DFT-HSE06 predicts that La substituting for Hf neighboring La substituting for Hf (LaHf–LaHf) in hafnium(IV) oxide (Pca2$_{1}$) (charge -1, spin 1/2, about C1 symmetry, nucleus: La with 8 O at 2.22 to 3.01 Å, part of the defect, 6.37 Å from the atom with the most spin) (remark: this charge is never the stable one; the defect's images may have set the spin's place; the electron may be partly the host's own; the isotropic part lacks core polarization) has a ¹³⁹La isotropic hyperfine coupling constant of -0.65 MHz and an anisotropic ¹³⁹La hyperfine coupling constant b (A∥ = a + 2b) of 0.15 MHz.

DFT-HSE06 gives La substituting for Hf neighboring a Si-on-Hf antisite (LaHf–SiHf) in hafnium(IV) silicate (I4$_{1}$/amd) (charge -2, spin 1/2, about C1 symmetry, nucleus: La with 8 O at 2.29 to 2.46 Å, part of the defect, 3.29 Å from the atom with the most spin) (remark: the isotropic part lacks core polarization) a ¹³⁹La isotropic hyperfine coupling constant of 5.82 MHz and an anisotropic ¹³⁹La hyperfine coupling constant b (A∥ = a + 2b) of 0.77 MHz.

r2SCAN on HSE06 geometries gives Y on La's site next to Zr on La's site in hexagonal La2O3 (P-3m1) (charge 0, spin 1/2, about Cs symmetry, nucleus: La with 7 O at 2.39 to 2.79 Å, 3.5 Å from the atom with the most spin, mean of 2 alike) (remark: this charge is never the stable one; the isotropic part lacks core polarization) a ¹³⁹La isotropic hyperfine coupling constant of -1.80 MHz and an anisotropic ¹³⁹La hyperfine coupling constant b (A∥ = a + 2b) of 3.83 MHz.